| formula | symmetry | case | functional | remark | result |
|---|---|---|---|---|---|
| OH-terminated α-Al2O3(0001) with 15.3 bridging OH nm⁻² | - | band of the Hf-O stretch of OH bonded to Hf (mixed with the motion of the slab's own bonds; 3 modes per cell) at the reacting site before the step O-H* + O-Hf(OH)3* → (O)2Hf(OH)2* + H2O (earlier: HfCl4 binds at O-H and loses Cl as HCl, then H2O replaces the grafted group's Cl with OH, releasing HCl (three times)), slab model with a cell area of 1.4 nm² | rev-vdW-DF2 | such values missed their lab check in r2SCAN+rVV10; less sure, as it couples to atoms that were held | intensity-weighted centroid of the harmonic frequencies 581 1/cm |
| amorphous InGaZnO_x (In/Ga/Zn molar ratio 2/1/3) | - | Zn atom (bonded to 4 O at 1.90 to 2.06 Å) (the lower in coupling of 2 such), quenched, defect-free, sample ID 5 | r²SCAN | such values missed their lab check; a learned potential made the glass | electric quadrupole interaction constant C_Q(⁶⁷Zn) 18.6 MHz; EFG tensor asymmetry 0.53 |
| shorted MFM stack of RuAl(110)/o-Hf0.5Zr0.5O2(001) (Pca21)/RuAl(110) | - | 8 cation monolayers, ordered alloy, CsCl-type RuAl adapted to the film's in-plane lattice, sharp single-domain model, polarization taken relative to cubic fluorite, top interface with 1/2 additional O per outermost cation, polarization pointing from the top interface toward the bottom | PBEsol with a finer k-mesh on r2SCAN+rVV10 geometries | not checked against measurements; includes any change in the interface's reconstruction | ΔE vs. stoichiometric interface (ref. O2, 0 K, no correction) -3.33 eV per O added |
| clean NiSi(010) (Pnma setting, b the shortest axis) | - | C atom (bonded to O and Cr; one of 5 alike) of intact adsorbed Cr(CO)6, adsorbed at a surface density of 0.89 × 10¹⁴ per cm² | RPBE ΔSCF on r2SCAN+rVV10 geometries | its lab check passed, but had no case like this; the thin slab distorts; the surface is metastable, as it has a lower form; at best metastable, as a reacted form is lower; a charge-transfer final state, so the main line may lie higher | binding energy of the C 1s photoemission line (zero at the Fermi level, calibrated using one measured line) 285.90 eV |
| gas-phase conversion of B(CH3)(OCH3)2 to B(OCH3)3 via protonolysis by CH3OH with release of CH4 | - | - | transition-state theory with Eckart tunneling on ωB97M-V//ωB97X-D3(BJ) | this method missed its lab check on rates | log10 of the reaction efficiency k/k_coll at 100 °C in the high-pressure limit -24.3; log10 of the reaction efficiency k/k_coll at 200 °C in the high-pressure limit -20.5; log10 of the reaction efficiency k/k_coll at 300 °C in the high-pressure limit -17.9; log10 of the reaction efficiency k/k_coll at 400 °C in the high-pressure limit -16.1 |
| amorphous InGaZnO_x (In/Ga/Zn molar ratio 1/3/6) | - | Zn atom (bonded to 4 O; to 5 O without the defect; 2.47 Å from the defect) at an O vacancy holding one H (charge +1; as H on metal; the missing O was bonded to 3 In and 1 Zn; nearest metals In at 2.2 Å, In at 2.5 Å, Zn at 2.5 Å, In at 2.5 Å and In at 3.0 Å) | LAK on r2SCAN geometries | such values missed their lab check; a learned potential made the glass | electric quadrupole interaction constant C_Q(⁶⁷Zn) 21.4 MHz |
| InGaZnO4 (amorphous, quench rate = 3 K/ps) | - | Ga atom (neighbours O at 1.80 and 1.85 Å; H at 1.68 Å; nearest metal Zn at 2.77 Å; 1.66 Å from the defect) with the most spin in its sphere at an O vacancy holding one H (charge 0; as H on metal; the missing O was bonded to 2 In and 1 Ga; nearest metals Ga at 1.7 Å, In at 2.0 Å, In at 2.4 Å, Ga at 3.3 Å and Zn at 3.4 Å) | HSE06 on r2SCAN geometries | a learned potential made the glass; it may ionize in a larger cell; this form is never the stable one in HSE06 | s contribution to the local spin moment in the PAW sphere 0.109 electrons; p spin population ρp inside the atom's PAW sphere 0.109 electrons; spin-up minus spin-down d occupation in the atom's PAW sphere 0.011 electrons |
| Ru | P63/mmc | S migration by the interstitial mechanism, in the slowest direction, along [001] | r2SCAN+rVV10 + harmonic transition-state theory on rescaled r2SCAN geometries and vibrations | not checked against measurements; the small cell strains the interstitial, raising its energy; the small cell strains the saddle, raising its energy; most of the impurity would be trapped at vacancies, so a measured diffusivity would be lower | log₁₀ D (D in m²/s) at 100 °C -21.1; log₁₀ D (D in m²/s) at 400 °C -14.6; log₁₀ D (D in m²/s) at 800 °C -11.5; diffusion activation energy Q (from the slope of the Arrhenius plot at 400 °C) 1.09 eV; common logarithm of the diffusion frequency factor D₀ in m²/s at 400 °C -6.4 |
| amorphous ternary oxide containing gallium and zinc in a mole ratio of 1 to 5 | - | O atom (neighbours Ga at 1.82 Å (which has 3 O), Ga at 1.88 Å (4 O), Zn at 2.05 Å (4 O); 2.54 Å from the defect) at an O vacancy holding one H (charge +1; as H on metal; the missing O was bonded to 1 Ga and 3 Zn; nearest metals Ga at 1.8 Å, Zn at 2.1 Å, Zn at 2.6 Å, Zn at 2.8 Å and Ga at 3.2 Å) | r²SCAN | not checked against measurements; a learned potential made the glass; without the cell's charged background, about 0.2 eV higher per unit of positive charge; with the core hole its sign may differ | initial-state chemical shift of the O 1s binding energy from its mean in the defect-free film 0.34 eV; initial-state O 1s core-level binding energy shift relative to the same atom in the defect-free structure 0.46 eV |
| SnO2 glass | - | one N2 molecule, site of lowest insertion energy in one supercell, nearest atom of the unperturbed glass 2.24 Å from its center, tightest contact N–O 2.39 Å | rev-vdW-DF2 on r2SCAN+rVV10 geometries | not checked against measurements; a learned potential made the glass; for the intact gas, which may also react with the glass | energy of solution from the gas phase (negative if energetically favourable) 1.03 eV |
| HfO2(001) (monoclinic, clean surface) | - | C atom (bonded to 3 H and C; one of 4 alike) of intact adsorbed Si(OEt)4, adsorbed at a surface density of 0.95 × 10¹⁴ per cm² | r2SCAN ΔSCF on r2SCAN+rVV10 geometries | its lab check passed, but had no case like this; the surface is metastable, as it has a lower form; partly dissociated, with a bond stretched by over 18%; at best metastable, as a reacted form is lower | C 1s core-level binding energy (CLBE, from the surface's pre-adsorption vacuum level, aligned to one measured peak) 290.43 eV |
| amorphous ternary oxide containing indium and gallium in a mole ratio of 1 to 1 | - | In atom (bonded to 5 O; 3.39 Å from the defect) at an O vacancy holding one H (charge +1; as H on metal; the missing O was bonded to 2 In and 2 Ga; nearest metals Ga at 2.1 Å, In at 2.2 Å, Ga at 2.4 Å, In at 2.9 Å and In at 3.4 Å) | LAK on r2SCAN geometries | such values missed their lab check, which had only other elements; a learned potential made the glass; the structure isn't a minimum in HSE06 | QCC C_Q for In-115 -121 MHz |
| Nb2O5 glass | - | reaction Nb-O + H2 → Nb-H + H-O of one molecule with one Nb-O bond, attack on Nb bonded to 6 O, cleaving one typical 2 Å bond to O that bridges 2 Nb at 163° | r2SCAN+rVV10 | a learned potential made the glass; reducing the cations instead may be far more favourable; rough, as the saddle's unstable mode wasn't resolved; the attacked bond doesn't fully break; a higher saddle may lie on the way | ZPE(TS) − ZPE(free gas) − ZPE(empty glass) 0.17 eV |
| H-terminated Ge(111) (one H per surface Ge atom) | - | etch step (*Ge)SiF3 → *GeF + SiF2(g) (SiF2 leaving), lateral cell size: 1.25 nm² | HSE06-D3(BJ)//r2SCAN+rVV10 with a ωB97M-V cluster correction | r2SCAN+rVV10 missed its lab check on barriers; the saddle may be that of another motion | reaction barrier height 2.57 eV; reverse barrier from the adsorbed products 0.13 eV; overall Ea (max. rise from any state to a later one, incl. desorption) 2.83 eV |
| wurtzite ZnO | P63mc | Ag on Zn's site next to a vacancy of O, net spin 0 μB at charge +1 and 1 μB at charge 0 | HISS | one charge is never the lowest (negative U); this method missed its lab check | (+/0) charge transition level above the VBM 2.39 eV; (+/0) charge transition level below the CBM 1.08 eV |
| AlHCl* → AlH* + Cl* step on Al-terminated D0₂₃-ZrAl3(110) | - | - | rev-vdW-DF2 | this method missed its lab check | activation energy (Ea) relative to the adsorbed reactant state 0.22 eV |